Simulation summary

crystal; symmetry; system; theory; remark; result
amorphous phase of In-Ga-Zn-O with 1:3:2 cation stoichiometry; -; "In atom (with a share of the trapped electrons; neighbours O at 2.14 and 2.43 Å; nearest metal Ga at 3.01 Å; 2.57 Å from the defect) at interstitial H (charge -1; as a hydroxyl; nearest metals Ga at 2.4 Å, Ga at 2.4 Å, In at 2.6 Å, In at 2.6 Å and Ga at 3.0 Å)"; HSE06 ΔSCF on r2SCAN geometries; "not checked against measurements; a learned potential made the glass; it may ionize in a larger cell; metals trap two of the electrons, and in HSE06 such forms are almost never as stable as charge +1; without the cell's charged background, about 0.2 eV higher per unit of positive charge"; core-level In 3d binding-energy shift (relative to its element's mean in the defect-free film) -0.64 eV
α-quartz silica; P3_221, #154; zirconium at the silicon position paired with sulfur at the oxygen position (Zr_Si–S_O), in the q = 0 charge state; r2SCAN meta-GGA; such values missed their lab check; "initial-state O 1s binding-energy shift from the perfect crystal (one atom 4.0 Å from the defect's centre) -0.07 eV; initial-state O 1s binding-energy shift from the perfect crystal (one atom 4.1 Å from the defect's centre) 0.43 eV; initial-state Si 2p binding-energy shift from the perfect crystal (one atom 5.0 Å from the defect's centre) 0.24 eV"
thermal AB-cycle ALD of Mo3Si (A = MoO2Br2, B = SiH2Cl2) on Si-terminated Mo3Si(110); -; doses: 10 Pa for 2 s then 100 Pa for 10 s, with 5 s purges; a mean-field microkinetic model on RPBE//rev-vdW-DF2 (worse than guessing on published processes); "this model missed its lab check; some by-products' volatility is assumed; saturation is unsure, as dense layers rebuild the surface; no growth of Mo3Si, with solid SiO2 favoured; that may be false, as this functional puts deposition too far uphill"; "net Mo growth per cycle (100 °C) 0.00 atoms/nm²; net Si growth per cycle (100 °C) 0.00 atoms/nm²; net Mo growth per cycle (200 °C) 0.00 atoms/nm²; net Si growth per cycle (200 °C) 0.00 atoms/nm²; net Mo growth per cycle (300 °C) 0.00 atoms/nm²; net Si growth per cycle (300 °C) 0.0093 atoms/nm²"
diamond cubic silicon; Fd-3m, #227; magnesium at a substitutional site (Mg_Si), spin-polarized, total moment 2 μB at charge state 0 and 1 μB at charge state -1; HISS; "the spin is unsure; the carrier changes its orbital on the way; from an extrapolated curve; such barriers missed their lab check, and real ones can be far lower"; classical capture barrier from the configuration-coordinate curves (hole capture at charge -1) 0.62 eV
SiF2N(CH3)2_ads → SiFN(CH3)2_ads + F_ads step on the Ru/Si-terminated surface of CsCl-type RuSi(110); -; -; optB88-vdW//rev-vdW-DF2; the same calculation in rev-vdW-DF2 missed its lab check; activation barrier from the adsorbed reactant 0.89 eV
amorphous InGaZnO4 quenched at 270 K/ps; -; "O atom (bonded to 2 In and 1 Ga; 3.95 Å from the defect) at interstitial H (charge -1; as H on metal; nearest metals Zn at 1.7 Å, In at 1.8 Å, Zn at 2.9 Å, Ga at 3.2 Å and In at 3.4 Å)"; r2SCAN meta-GGA; "not checked against measurements; a learned potential made the glass; usually not the lowest form at this charge; includes a lasting rearrangement of the glass; without the cell's charged background, about 0.2 eV higher per unit of positive charge; with the core hole its sign may differ"; "initial-state O 1s binding-energy shift (relative to its element's mean in the defect-free film) 0.01 eV; initial-state O 1s binding-energy shift (relative to the same atom without the defect) 0.04 eV"
amorphous Ga-Zn oxide (Ga:Zn = 1:5); -; Zn atom (bonded to 4 O at 1.90 to 2.10 Å), defect-free, quenched sample 1; r2SCAN meta-GGA; "such values missed their lab check; a learned potential made the glass"; "quadrupole coupling C_Q of ⁶⁷Zn 37.9 MHz; field-gradient asymmetry η 0.52"
the first transition state in the aqueous cleavage of the Si-N bond of Si(NH2)3-NHCH3 (a cluster model of SiCN) by water; -; "3 further explicit waters, in pure water, associative path; at this point: Si-O forms"; ωB97M-V/SMD//B3LYP-D4; -; "Si-N Wiberg bond order (bond to the leaving group) 0.50; intrinsic atomic orbital charge on the central Si 1.73 e; intrinsic atomic orbital charge on the leaving N -0.62 e; Si-O Wiberg bond order (forming bond) 0.15"
the reaction Co(C2H4)* → Co* + C2H4* on Co(0001); -; -; r2SCAN+rVV10//rev-vdW-DF2; this method puts whole depositions too far uphill; reaction energy (each species adsorbed separately) 0.05 eV
gaseous Ir(OH)3⁻; -; doublet, anion of: trihydroxoiridium; ωB97X-D3(BJ); -; "zero-point energy 1.093 eV; lowest harmonic wavenumber 126 cm-1; highest harmonic wavenumber 3817 cm-1"
pristine TiN(100); -; ordered monolayer of the phosphonic acid C6H7O3P (R-PO(OH)2 → RPO3* + H2, R = phenyl), 4.48 × 10¹⁴ molecules/cm², 2 per cell; r2SCAN+rVV10 on rev-vdW-DF2 geometries; not checked against measurements; "reaction energy per molecule (from the uncoated surface and the gas, negative if favourable) -3.36 eV; work function of the uncoated surface 2.78 eV"
amorphous HfO2 with 6.7 OH per nm²; -; "reaction O-H* + HfCp2Cl2 → O-Hf(C5H5)Cl2* + CpH (HfCp2Cl2 = dichlorobis(cyclopentadienyl)hafnium) at a full inhibitor layer of aniline (bound by aniline + OH* → C6H6N* + H2O; 4.2 per nm²), less one molecule per cell,, 1.19 nm² cell"; r2SCAN+rVV10; "not checked against measurements; one patch of a glass that a learned potential made; other bonds change too"; "reaction energy (from the separated reactants to the adsorbed products) 0.05 eV; reaction energy (from the separated reactants to the separated products) 0.22 eV"
4H-SiC; P63mc; interstitial Ta; r2SCAN meta-GGA; this charge state isn't settled; "distance from the Ta atom to its nearest neighbour, C (charge +3) 1.93 Å; distance from the Ta atom to its nearest neighbour, C (charge +1) 2.12 Å"
Al (single atom) / free-standing pristine 1L 1T-PtSe2; -; -; r2SCAN+rVV10; "this method missed its lab check; may not be converged"; "binding energy (at its deepest site, against the free atom, positive if bound) 4.18 eV; energy relative to the free atom (at the transition state for passing through) -1.92 eV; energy relative to bulk Al (at its deepest site) -0.45 eV; energy relative to bulk Al (at the transition state for passing through) 1.82 eV"
reaction step from MoO2Br2* and AlH2* to AlH2Br* and MoO2Br* on the Mo(110) facet; -; -; harmonic transition-state theory on RPBE//rev-vdW-DF2; only an estimate, as no saddle converged; "log10 of the forward rate constant in s⁻¹ (200 °C, per site at unit coverages) 3.8; log10 of the forward rate constant in s⁻¹ (300 °C, per site at unit coverages) 5.3; log10 of the forward rate constant in s⁻¹ (400 °C, per site at unit coverages) 6.3; log10 of the backward rate constant in s⁻¹ (300 °C, per site at unit coverages) 3.9"
the gas-phase dissociative ionization e⁻ + SnH(NH2)2 → Sn(NH2)2⁺ + H + 2 e⁻; -; -; ωB97M-V//ωB97X-D3(BJ); not checked against measurements; thermochemical threshold energy at 0 K 9.54 eV
reaction of the OH⁻ anion with Ge(OH)3–SnH3 (model compound for GeSn) that cleaves the Ge–Sn linkage in water; -; 3 additional explicit water molecules, 1 M etchant, associative mechanism; PBE0-D3(BJ)/SMD//B3LYP-D4; this method missed its lab check; "Gibbs energy barrier at 25 °C (largest rise from the reactants or any minimum reached first) 70.9 kJ/mol; log10 of the Eyring rate per bond in s⁻¹ (25 °C, 1 mol/L of etchant) 0.4"
perovskite SrSnO3; -; (001) film at -3% biaxial strain, space group I4/mcm, pseudocubic axes a ≤ b; DFT-LDA; the same calculation in PBEsol on the r2SCAN+rVV10 structure missed its lab check; "optical permittivity along a 4.24; optical permittivity along b 4.24; optical permittivity along c 4.40"
a-InGaZnO (In:Ga:Zn = 3:1:1) with one O atom replaced by N; -; averaged over sites; DD-PBE0; "a learned potential made the glass; not checked against measurements, and a related check on crystals missed"; reaction energy of filling the O vacancy (negative if favourable) (from ½N2, charge 0 when empty and -1 when filled, Fermi level at the conduction band minimum) 0.44 eV
gaseous SnCl2(NH2)2⁺; -; doublet, cation of: diamidodichlorotin; ωB97X-D3(BJ); -; zero-point energy 1.420 eV
a-InGaZnO (In:Ga:Zn = 1:1:4) with one O atom replaced by N; -; O site originally coordinated by two Zn at 1.97 and 1.97 Å and two In at 2.08 and 2.48 Å; HISS; "a learned potential made the glass; not checked against measurements, and a related check on crystals missed; one site in one model"; "transition level below conduction band (+1/-1) 1.04 eV; transition level above valence band (+1/-1) 2.20 eV"
the reaction AlF3* → AlF2* + F* on Al-terminated γ-TiAl(110); -; -; harmonic transition-state theory on RPBE//rev-vdW-DF2; -; "log10 of the forward rate constant in s⁻¹ (200 °C) 6.0; log10 of the forward rate constant in s⁻¹ (300 °C) 7.3; log10 of the forward rate constant in s⁻¹ (400 °C) 8.2; log10 of the backward rate constant in s⁻¹ (300 °C, per site at unit coverages) 11.4; log10 of the reaction probability per collision from the gas (300 °C) 0.0"
gaseous SnMe3(SiCl3); -; name: trimethyl(trichlorosilyl)tin; ωB97X-D3(BJ); -; "Sn-C distance (center to ligand) 2.130 Å; Sn-Si distance 2.529 Å; C-Sn-C angle 111 degrees; C-Sn-Si angle 108 degrees"
Ru(0001) (clean surface); -; "C atom (in C3H9Si; bonded to 3 H and Si) of reacted SiMe3Cl (split into C3H9Si (on Ru) and Cl (on Ru)), adsorbate coverage of 0.99 per nm²"; RPBE ΔSCF on r2SCAN+rVV10 geometries; "not checked against measurements; other products may be lower"; core-level C 1s binding-energy shift (relative to C bonded to 3 H and Si in gaseous SiMe3Cl, after adding the adsorbate-free surface's work function) -1.65 eV